Computed values

Q: What does PBEsol ΔSCF on r2SCAN+rVV10 geometries give for a surface Ga atom (bonded to 4 O, and to N of the adsorbate; 0.8 Å below the adsorbate-free surface's top heavy atom) beside intact adsorbed Zr(NMe2)4 on amorphous InGaZnO4 surface at a coverage of 6.9 OH per nm² (areal coverage of 0.86 per square nanometer) (remark: its lab check passed, but had no case like this; one small patch, and a learned potential made the glass; the surface is metastable, as it has a lower form; its calibration, in a metal, may not carry over; at best metastable, as a reacted form is lower)?
A: The BE(Ga 2p3/2) relative to E_vac of the surface prior to adsorption (single-line experimental calibration) is 1121.52 eV.

Task: estimate the PBEsol ΔSCF on r2SCAN+rVV10 geometries result for a surface Ga atom (bonded to 3 N; 0.3 Å below the surface's top heavy atom; one of 6 alike) of clean GaN(10-10) surface (remark: its lab check passed, but had no case like this; its calibration, in a metal, may not carry over).
Answer: EB(Ga 2p3/2) (E_vac = 0, calibrated to one experimental line) 1122.11 eV

Task: estimate the HSE06 ΔSCF on r2SCAN+rVV10 geometries result for a Ga atom (bonded to 3 C, and to O of the surface) of intact adsorbed GaMe3 on α-quartz SiO2(0001) with 9.7 geminal silanols per nm² (coverage 0.70 per nm²) (remark: its lab check passed, but had no case like this; its calibration, in a metal, may not carry over).
Answer: BE(Ga 2p3/2) relative to E_vac of the surface prior to adsorption (single-line experimental calibration) 1122.00 eV

Q: What does r2SCAN ΔSCF on r2SCAN+rVV10 geometries give for a surface Ga atom (bonded to 4 O, and to S of the adsorbate; 1.9 Å below the adsorbate-free surface's top heavy atom) beside the adsorbed product of the step OH* + EtSH → SEt* + H2O on hydroxylated (010) surface of β-Ga2O3 with OH densities of 5.8 nm⁻² (terminal) and 5.8 nm⁻² (bridging) (areal coverage of 0.73 per square nanometer) (remark: its lab check passed, but had no case like this; its calibration, in a metal, may not carry over; the product may have lower forms)?
A: The BE(Ga 2p3/2) relative to E_vac of the surface prior to adsorption (single-line experimental calibration) is 1122.51 eV.

Q: What does HSE06 ΔSCF on r2SCAN+rVV10 geometries give for GaAs(110) with coadsorbed OH and H, one on each first-layer Ga and As atom, respectively (remark: its lab check passed, but had no case like this; the surface is metastable, as it has a lower form; its calibration, in a metal, may not carry over)?
A: The bulk-like Ga 2p3/2 binding energy at about 5 Å depth (vacuum-level reference, calibrated using one measured line) is 1121.91 eV and the bulk-like As 3d5/2 binding energy at about 5 Å depth (vacuum-level reference, calibrated using one measured line) is 45.90 eV.

Q: What does RPBE ΔSCF on r2SCAN+rVV10 geometries give for a Ga atom (in C2H6Ga; bonded to 2 C, and to 4 Mo of the surface) of the adsorbed product of the step GaMe3 → GaMe2* + Me* on clean Mo(110) surface (areal coverage of 0.89 per square nanometer) (remark: its lab check passed, but had no case like this; its calibration, in a metal, may not carry over; the product may have lower forms)?
A: The Ga 2p3/2 core-level binding energy relative to EF (calibrated against one experimental peak) is 1116.06 eV.

Q: What does HSE06 ΔSCF on r2SCAN+rVV10 geometries give for a Ga atom (bonded to 3 C, and to O of the surface) of intact adsorbed GaEt3 on clean α-Al2O3(0001) (areal coverage of 0.73 per square nanometer) (remark: its lab check passed, but had no case like this; its calibration, in a metal, may not carry over; at best metastable, as a reacted form is lower)?
A: The BE(Ga 2p3/2) relative to E_vac of the surface prior to adsorption (single-line experimental calibration) is 1122.37 eV.

Task: estimate the PBEsol ΔSCF on r2SCAN+rVV10 geometries result for a Ga atom (bonded to 3 Cl, and to Ir of the surface) of intact adsorbed GaCl3 on clean Ir(111) surface (areal coverage of 0.98 per square nanometer) (remark: its lab check passed, but had no case like this; its calibration, in a metal, may not carry over; at best metastable, as a reacted form is lower).
Answer: Ga 2p3/2 core-level binding energy relative to EF (calibrated against one experimental peak) 1116.68 eV

Task: estimate the HSE06 ΔSCF on r2SCAN+rVV10 geometries result for a Ga atom (in C2H6Ga; bonded to 2 C, and to Si of the surface) of reacted GaMe3 (split into C2H6Ga (on Si) and CH3 (on Si)) on F-terminated Si(100)-(2×1) (one F per dimer atom) (areal coverage of 0.85 per square nanometer) (remark: its lab check passed, but had no case like this; its calibration, in a metal, may not carry over; other products may be lower).
Answer: BE(Ga 2p3/2) relative to E_vac of the surface prior to adsorption (single-line experimental calibration) 1122.86 eV